First-principles data

crystal; space group; functional; result
Na2TbAcSe4; P2/m; r2SCAN+rVV10; formation enthalpy -1.97 eV atom⁻¹
C12H16N6O10; P-1; r2SCAN+rVV10; "pressure derivative of the band gap -16.4 meV/GPa; computed band gap volume deformation potential 0.38 eV; bulk modulus B 23.1 GPa"
Sc4AlC2Bi; P-6m2; r2SCAN; bulk elastic modulus 95 GPa
NbAuAl; I4mm; r2SCAN; mean imaginary part of the interband dielectric function from 800 to 2500 nm 32
Sc2Co12P7; P-6; r2SCAN; "ħω_p 1.27 eV; rms band velocity at the Fermi level 1.39 ×10⁵ m/s; ρλ 45.6 ×10⁻¹⁶ Ω m²; minimum plasma energy ħω_p 1.00 eV; highest plasma frequency ωp in any direction 1.69 eV; best-axis ρλ 24.9 ×10⁻¹⁶ Ω m²"
Mg2(OH)3Cl; Pnma; r2SCAN; computed Eg (direct) 5.80 eV
C18H38Cl4CrO4Zn2; P-1; HSE06; computed Eg (direct) 3.64 eV
ZrNb2Te6; C2/m; HSE06; computed E_gap 0.00 eV